DFT results

| Formula | Space group | Case | Functional | Remark | Result |
|---|---|---|---|---|---|
| MgO | Fm-3m | Cr on Mg's site, charge 0, spin 2, about D4h symmetry, nucleus: O with 5 Mg at 2.05 to 2.11 Å and 1 Cr at 2.17 Å, 2.17 Å from the atom with the most spin, mean of 4 alike | DD-PBE0 on HSE06 geometries | - | ¹⁷O Fermi contact term -8.41 MHz; ¹⁷O dipolar hyperfine coupling T (A∥ = a_iso + 2T) -0.62 MHz; ¹⁷O quadrupole coupling constant -0.21 MHz; ∫(ρ↑ − ρ↓) dV over the atom's Voronoi cell 0.054 electrons |
| pristine Si0.5Ge0.5(100) in the p(2×2) asymmetric-dimer configuration | - | one impact of a neutral 50 eV Ar atom, normal-incidence trajectory aimed 0.1 Å off the centre of the widest gap between topmost atoms, 0.51 Å from Ge 2.9 Å below the top and 1.52 Å from Ge 4.3 Å below the top, slab at 0 K | r2SCAN molecular dynamics | one trajectory, not a mean | projectile–Ge d_min over the whole run 1.40 Å; projectile–Si d_min over the whole run 1.82 Å; max. recoil energy (target Si atoms) 8.92 eV; max. recoil energy (target Ge atoms) 23.66 eV |
| glassy TiSi2O6 | - | one H2O molecule | transition-state theory on rev-vdW-DF2 on r2SCAN+rVV10 geometries | not checked against measurements; a learned potential made the glass; may hold only below about 10^-4 Pa; uncertain by an order of magnitude or more; a real film may be far more permeable; in some cells one of the path's saddles is unconfirmed, so the barrier may be too low, or a lower path may be missing | log10 P (P in mol m⁻¹ s⁻¹ Pa⁻¹, dilute gas, 25 °C, median of 5 cells) -21.5 |
| alpha-SnO | P4/nmm | Na on Sn's site next to Y on Sn's site, charge 0, atom: O with 2 Sn at 2.15 to 2.16 Å, 1 Y at 2.16 Å and 1 Na at 2.34 Å, 2.2 Å from the defect | r2SCAN ΔSCF | such values missed their lab check | O 1s binding energy shift with respect to the pristine bulk -0.30 eV; O 1s BE shift due to initial-state effects, relative to the perfect lattice -0.62 eV; screening contribution to the O 1s binding-energy shift with respect to the pristine crystal 0.32 eV |
| bare Rh(111) surface | - | band of the in-plane vibration of H bonded to three Rh (the lower in wavenumber of 2 such; one mode per cell) at the reacting site before the step SiH3* → SiH2* + H* (earlier: SiH4 dissociates at its bond to H), 1.0 nm² per periodic cell | rev-vdW-DF2 | not checked against measurements; two H had left the Si atom beforehand, which the equation doesn't show | infrared intensity I⊥ (per cell, field perpendicular to the surface plane) 0.0 km/mol |
| amorphous 1:1:4 indium-gallium-zinc oxide | - | Zn atom (bonded to 3 O and 1 H; to 4 O without the defect; 1.66 Å from the defect) at an O vacancy holding one H (charge +1; as H on metal; the missing O was bonded to 1 In and 2 Zn; nearest metals Zn at 1.7 Å, Zn at 1.7 Å, Zn at 2.8 Å, In at 3.0 Å and In at 3.3 Å) | r2SCAN meta-GGA | not checked against measurements; a learned potential made the glass; includes a lasting rearrangement of the glass; without the cell's charged background, about 0.2 eV higher per unit of positive charge; with the core hole its sign may differ | ΔEB(Zn 1s, initial state) with respect to the pristine-film Zn average 0.48 eV; ΔEB(Zn 1s, initial state) with respect to the same site in the defect-free cell 0.59 eV |
| cubic CaF2 | - | V_F–O_F center, lowest-energy configuration for each charge state | DD-r2SCAN | not checked against measurements | defect relaxation volume in charge state +1 at EF = E_VBM 3.2 Å3; relaxation volume for q = +1, EF at the CBM 14.6 Å3 |
| θ-Al2O3 | - | V_O-mediated N_O diffusion, path: the lowest for long-range travel along one line, charge -1 | DD-r2SCAN | a rival form or path lies close; not checked against measurements | minimum eigenvalue of ΔPij = Pij(saddle) − ⟨Pij(ground state)⟩, averaged over orientations, P being the elastic dipole tensor (positive for expansion) -3.2 eV; ΔP2 (ΔP1 ≤ ΔP2 ≤ ΔP3), principal values of the saddle-point elastic dipole minus the orientation-averaged ground-state dipole, positive = expansive 0.8 eV; max. principal value of the migration dipole tensor, transition state minus orientational average of the ground state (> 0 for expansion) 12.1 eV |